Compound  Space group  Case  Functional  Remark  Result
4H-silicon carbide  -  B<sub>C</sub> defect, 4H polytype, quasi-cubic (k) C site, charge -1, no free-carrier scattering, 1e20 defects/cm³, averaged over directions  PBEsol (partly with r2SCAN force constants) + T-matrix and Boltzmann transport  the same calculation in r2SCAN missed its lab check on dopants that give free carriers; the change in the bonds probably reaches beyond the atoms calculated  κ<sub>L</sub> (300 K, defect mass perturbation only) 425 W/m-K
zinc-blende GeSi  -  vanadium incorporated on the Ge sublattice, ordered model, charge -1, 2 unpaired electrons, no free-carrier scattering, 1e20 defects/cm³  r2SCAN + T-matrix and Boltzmann transport  this method missed its lab check on dopants that give free carriers; leaves out scattering by the defect's spin or reorientation; the real, disordered material conducts heat much less well  κ<sub>L</sub> (300 K, boundary MFP 20 nm) 8.04 W/m-K; κ<sub>L</sub> (300 K, boundary MFP 100 nm) 17.0 W/m-K; κ<sub>L</sub> (300 K, boundary MFP 1000 nm) 31.8 W/m-K
zinc-blende aluminum phosphide  -  As<sub>Al</sub> defect, charge +2, no free-carrier scattering, 1e20 defects/cm³  PBEsol (partly with r2SCAN force constants) + T-matrix and Boltzmann transport  the same calculation in r2SCAN missed its lab check on dopants that give free carriers; the defect's scattering is probably a little low  κ<sub>L</sub> (300 K, boundary MFP 20 nm) 9.65 W/m-K; κ<sub>L</sub> (300 K, boundary MFP 100 nm) 19.5 W/m-K; κ<sub>L</sub> (300 K, boundary MFP 1000 nm) 34.0 W/m-K
indium gallium zinc oxide (ZnInGaO<sub>4</sub>)  No. 160  Li<sub>Ga</sub> defect, ordered model, charge -2, no free-carrier scattering, 1e20 defects/cm³, averaged over directions  PBEsol (partly with r2SCAN force constants) + T-matrix and Boltzmann transport  the same calculation in r2SCAN missed its lab check on dopants that give free carriers; the defect's scattering is probably a little low; the real, disordered material conducts heat much less well  κ<sub>L</sub> (300 K, boundary MFP 20 nm) 4.84 W/m-K; κ<sub>L</sub> (300 K, boundary MFP 100 nm) 8.34 W/m-K; κ<sub>L</sub> (300 K, boundary MFP 1000 nm) 13.9 W/m-K
zinc-blende boron phosphide  -  As<sub>i</sub> defect, charge -1, no free-carrier scattering, 1e20 defects/cm³  HSE06 (partly with r2SCAN force constants) + T-matrix and Boltzmann transport  the same calculation in r2SCAN missed its lab check on dopants that give free carriers; from a small supercell, whose images affect the defect strongly  κ<sub>L</sub> (300 K, boundary MFP 20 nm) 24.9 W/m-K; κ<sub>L</sub> (300 K, boundary MFP 100 nm) 49.3 W/m-K; κ<sub>L</sub> (300 K, boundary MFP 1000 nm) 75.6 W/m-K
carbon (C)  No. 227  Pd<sub>C</sub> defect, charge -1, 3 unpaired electrons, no free-carrier scattering  r2SCAN + T-matrix and Boltzmann transport  this method missed its lab check on dopants that give free carriers; leaves out scattering by the defect's spin or reorientation; rough, as it's largely extrapolated to long waves  phonon thermal conductivity at room temperature and a defect density of 1 × 10²¹ cm⁻³ 120 W/m-K
indium phosphide (InP)  -  Ga<sub>In</sub> defect, neutral, 1e20 defects/cm³  PBEsol (partly with r2SCAN force constants) + T-matrix and Boltzmann transport  the same calculation in r2SCAN missed its lab check  κ<sub>L</sub> (300 K, boundary MFP 20 nm) 3.88 W/m-K; κ<sub>L</sub> (300 K, boundary MFP 100 nm) 9.04 W/m-K; κ<sub>L</sub> (300 K, boundary MFP 1000 nm) 19.9 W/m-K
gallium nitride (GaN)  -  Rh<sub>Ga</sub> defect, charge +2, no free-carrier scattering, 1e20 defects/cm³  HSE06 (partly with r2SCAN force constants) + T-matrix and Boltzmann transport  the same calculation in r2SCAN missed its lab check on dopants that give free carriers; the defect's scattering is probably a little low; from a small supercell, whose images affect the defect strongly  phonon thermal conductivity normal to the c-axis at room temperature 140 W/m-K; phonon thermal conductivity parallel to the c-axis at room temperature 127 W/m-K
cubic boron nitride  -  Na<sub>i</sub> defect, charge +1, no free-carrier scattering, 1e20 defects/cm³  r2SCAN + T-matrix and Boltzmann transport  this method missed its lab check on dopants that give free carriers; the defect's scattering is probably a little low  phonon thermal conductivity at room temperature including only the defect's force-constant perturbation and not its mass 345 W/m-K
bixbyite indium oxide  No. 206  As<sub>O</sub> defect, charge +1, As relaxed off the site, no free-carrier scattering  r2SCAN + T-matrix and Boltzmann transport  this method missed its lab check on dopants that give free carriers; the defect's scattering is probably a little low  κ<sub>L</sub> at room temperature with 1 × 10¹⁷ defects/cm³ 13.4 W/m-K; lattice thermal conductivity κ<sub>L</sub> (300 K, 1e18 defects/cm³) 13.3 W/m-K; phononic thermal conductivity at room temperature with 1 × 10¹⁹ defects per cubic centimetre 12.7 W/m-K; lattice thermal conductivity at room temperature for a defect concentration of 1 × 10²⁰ cm⁻³ 9.63 W/m-K
wurtzite ZnO  P63mc  Ni on Zn's site, charge +1, 3 unpaired electrons, no free-carrier scattering, 1e20 defects/cm³, averaged over directions  r2SCAN + T-matrix and Boltzmann transport  this method missed its lab check on dopants that give free carriers; the defect's scattering is probably a little low; leaves out scattering by the defect's spin or reorientation  κ<sub>L</sub> (300 K, boundary MFP 20 nm) 10.4 W/m-K; κ<sub>L</sub> (300 K, boundary MFP 100 nm) 20.5 W/m-K; κ<sub>L</sub> (300 K, boundary MFP 1000 nm) 33.5 W/m-K
corundum (alumina)  -  Ba<sub>Al</sub> defect, charge -1, Ba relaxed off the site, no free-carrier scattering, 1e20 defects/cm³  PBEsol (partly with r2SCAN force constants) + T-matrix and Boltzmann transport  the same calculation in r2SCAN missed its lab check on dopants that give free carriers; the defect's scattering is probably a little low  phonon thermal conductivity normal to the c-axis at room temperature 24.1 W/m-K; phonon thermal conductivity parallel to the c-axis at room temperature 24.5 W/m-K
wurtzite AlN  P63mc  interstitial Cl, charge +1, no free-carrier scattering, averaged over directions  HSE06 (partly with r2SCAN force constants) + T-matrix and Boltzmann transport  the same calculation in r2SCAN missed its lab check on dopants that give free carriers; the defect's scattering is probably a little low  κ<sub>L</sub> at room temperature with 1 × 10¹⁷ defects/cm³ 339 W/m-K; lattice thermal conductivity κ<sub>L</sub> (300 K, 1e18 defects/cm³) 329 W/m-K; phononic thermal conductivity at room temperature with 1 × 10¹⁹ defects per cubic centimetre 268 W/m-K; lattice thermal conductivity at room temperature for a defect concentration of 1 × 10²⁰ cm⁻³ 130 W/m-K; phonon thermal conductivity at room temperature and a defect density of 1 × 10²¹ cm⁻³ 42.0 W/m-K
cubic BAs  F-43m  O on As's site, charge +1, O relaxed off the site, no free-carrier scattering  HSE06 (partly with r2SCAN force constants) + T-matrix and Boltzmann transport  the same calculation in r2SCAN missed its lab check on dopants that give free carriers; from a small supercell, whose images affect the defect strongly  κ<sub>L</sub> at room temperature with 1 × 10¹⁷ defects/cm³ 1560 W/m-K; lattice thermal conductivity κ<sub>L</sub> (300 K, 1e18 defects/cm³) 1160 W/m-K; phononic thermal conductivity at room temperature with 1 × 10¹⁹ defects per cubic centimetre 395 W/m-K; lattice thermal conductivity at room temperature for a defect concentration of 1 × 10²⁰ cm⁻³ 105 W/m-K
tetragonal rutile tin dioxide  -  Pt<sub>Sn</sub> defect, neutral, 1e20 defects/cm³, averaged over directions  r2SCAN + T-matrix and Boltzmann transport  this method missed its lab check  κ<sub>L</sub> (300 K, boundary MFP 20 nm) 11.2 W/m-K; κ<sub>L</sub> (300 K, boundary MFP 100 nm) 21.2 W/m-K; κ<sub>L</sub> (300 K, boundary MFP 1000 nm) 33.3 W/m-K
aluminum arsenide (AlAs)  -  Si<sub>As</sub> defect, charge -1, no free-carrier scattering, 1e20 defects/cm³  PBEsol (partly with r2SCAN force constants) + T-matrix and Boltzmann transport  the same calculation in r2SCAN missed its lab check on dopants that give free carriers; the defect's scattering is probably a little low  lattice thermal conductivity at room temperature with defect scattering from force-constant changes only 61.0 W/m-K
germanium (Ge)  -  Sn<sub>Ge</sub> defect, neutral, 1e20 defects/cm³  PBEsol (partly with r2SCAN force constants) + T-matrix and Boltzmann transport  the same calculation in r2SCAN missed its lab check; the host's gap nearly or wholly closes in this functional  κ<sub>L</sub> (300 K, boundary MFP 20 nm) 6.51 W/m-K; κ<sub>L</sub> (300 K, boundary MFP 100 nm) 13.0 W/m-K; κ<sub>L</sub> (300 K, boundary MFP 1000 nm) 23.2 W/m-K
zinc-blende InAs  F-43m  S on As's site, charge +1, no free-carrier scattering, 1e20 defects/cm³  PBEsol (partly with r2SCAN force constants) + T-matrix and Boltzmann transport  the same calculation in r2SCAN missed its lab check on dopants that give free carriers; the host's gap nearly or wholly closes in this functional  κ<sub>L</sub> (300 K, defect mass perturbation only) 19.5 W/m-K
β-silicon nitride  -  In<sub>Si</sub> defect, charge -1, no free-carrier scattering, averaged over directions  PBEsol (partly with r2SCAN force constants) + T-matrix and Boltzmann transport  the same calculation in r2SCAN missed its lab check on dopants that give free carriers; the defect's scattering is probably a little low; may not be converged in the phonon mesh; this method makes the pure crystal's conductivity far too high  κ<sub>L</sub> at room temperature with 1 × 10¹⁷ defects/cm³ 162 W/m-K; lattice thermal conductivity κ<sub>L</sub> (300 K, 1e18 defects/cm³) 154 W/m-K; phononic thermal conductivity at room temperature with 1 × 10¹⁹ defects per cubic centimetre 117 W/m-K; lattice thermal conductivity at room temperature for a defect concentration of 1 × 10²⁰ cm⁻³ 53.1 W/m-K